Calculated properties

r2SCAN on r2SCAN+rVV10 geometries predicts that a surface O atom (bonded to H, and to C of the adsorbate; 1.6 Å above the adsorbate-free surface's top heavy atom) beside reacted CO2 (turned into CHO3 (with OH from the slab, on Al)) on a-Al2O3 with OH coverage of 7.2 nm⁻² (0.90 nm⁻² coverage) (remark: one small patch, and a learned potential made the glass; the surface is metastable, as it has a lower form; other products may be lower) has a Bader effective charge of oxygen in the ground state of -1.16 e and an O Bader charge (core-hole state, incl. hole charge) of -0.72 e. r2SCAN on r2SCAN+rVV10 geometries predicts that a surface O atom (bonded to H and Si, and to Al of the adsorbate; donating an H bond to O; 0.1 Å below the adsorbate-free surface's top heavy atom) beside intact adsorbed AlMe3 on α-quartz SiO2(0001) with a geminal silanol surface concentration of 9.7 × 10¹⁴ cm⁻² (0.70 nm⁻² coverage) has a Bader effective charge of oxygen in the ground state of -1.57 e and an O Bader charge (core-hole state, incl. hole charge) of -0.93 e. r2SCAN on r2SCAN+rVV10 geometries predicts that an O atom (bonded to C; 2.9 Å above the adsorbate-free surface's top heavy atom; one of 2 alike) of intact adsorbed Mo(CO)6 on pristine (-111) facet of m-HfO2 (0.76 nm⁻² coverage) has a Bader effective charge of oxygen in the ground state of -1.15 e, an O Bader charge (core-hole state, incl. hole charge) of -0.69 e, a number of electrons gained by the adsorbate on core-hole formation from Bader analysis, which overestimates the charge transfer of 0.14 and a highest minus lowest initial-state O 1s core-level shift (CLS) among like atoms of 0.12 eV. DFT (r2SCAN) gives the O self-interstitial next to Al on the Zn site in ZnGaInO4 (space group P2/m) (Ga and Zn ordered in rows, charge -1, on the O site with 2 Ga at 1.89 to 1.90 Å and 2 Zn at 1.99 to 2.34 Å, atom: O with 1 Al at 1.76 Å, 1 Ga at 1.79 Å and 1 Zn at 2.04 Å, part of the defect) a ground-state partial charge on oxygen from Bader analysis of -1.40 e. r2SCAN on r2SCAN+rVV10 geometries gives a surface O atom (bonded to 3 Zr, and to Zr of the adsorbate; 0.7 Å below the adsorbate-free surface's top heavy atom) beside the adsorbed product of the step (O)2Zr(C5H5)(NMe2)* + H2O → (O)2Zr(C5H5)(OH)* + HNMe2 (earlier: ZrCp(NMe2)3 binds at O-H and loses NMe2 as HNMe2, then the grafted group loses NMe2 as HNMe2 to another O-H) on monoclinic ZrO2(-111) hydroxylated to 4.5 bridged OH groups/nm² (0.75 nm⁻² coverage) (remark: the product may have lower forms) a Bader effective charge of oxygen in the ground state of -1.35 e and an O Bader charge (core-hole state, incl. hole charge) of -0.84 e.